Crystal  Space group  System  Theory  Remark  Result
Sc2Cu3Si  P63/mmc  (10-10) surface  DFT-r2SCAN  on (10−10), with the saddle 0.21 eV below the gas  kinetic barrier to dissociative adsorption of H2 gas with the r2SCAN meta-GGA 0 eV
Co2AlSi2 (11-20) surface  No. 164  -  DFT-r2SCAN  on (11−20), nearest to Co  kinetic barrier to dissociative adsorption of H2 gas with the r2SCAN meta-GGA 0.044 eV; H2 dissociation TS energy (r2SCAN) 0.04 eV